GaH3⁻ formation from gaseous GaH3(NH3) by electron-induced dipolar dissociation with loss of NH3⁺; ωB97M-V//ωB97X-D3(BJ) (remark: not checked against measurements); Eth (thermochemical, 0 K): 10.67 eV
gas-phase NH3⁺ formation via e⁻ + GaH3(NH3) → GaH3 + NH3⁺ + 2e⁻; PBE0-D3(BJ)//ωB97X-D3(BJ) (remark: not checked against measurements); Eth (thermochemical, 0 K): 10.86 eV
the gas-phase dissociative ionization e⁻ + AlCl3(NMe3) → AlCl3⁺ + NMe3 + 2 e⁻; ωB97M-V//ωB97X-D3(BJ) (remark: not checked against measurements); Eth (thermochemical, 0 K): 13.27 eV
the gas-phase dissociative ionization e⁻ + GeI3 → GeI2⁺ + I + 2 e⁻; r2SCAN-D4//ωB97X-D3(BJ) (remark: not checked against measurements); Eth (thermochemical, 0 K): 10.04 eV
gas-phase dissociative ionization e⁻ + Ru(EtCp)Et → Ru(EtCp) + C2H5⁺ + 2 e⁻; B2GP-PLYP-D3(BJ)//ωB97X-D3(BJ) (remark: not checked against measurements); Eth (thermochemical, 0 K): 11.34 eV
HfH2F⁻ formation by electron attachment to gas-phase HfH2F2 with loss of a neutral fluorine atom; r2SCAN-D4//ωB97X-D3(BJ) (remark: not checked against measurements); Eth (thermochemical, 0 K): 6.63 eV
gas-phase dissociative ionization e⁻ + Mo(tBu)F5 → Mo(tBu)F4 + F⁺ + 2 e⁻; ωB97M-V//ωB97X-D3(BJ) (remark: not checked against measurements); Eth (thermochemical, 0 K): 20.65 eV
gas-phase ion-pair dissociation e⁻ + TiClBr → TiCl⁺ + Br⁻ + e⁻; B2GP-PLYP-D3(BJ)//ωB97X-D3(BJ) (remark: not checked against measurements); Eth (thermochemical, 0 K): 8.16 eV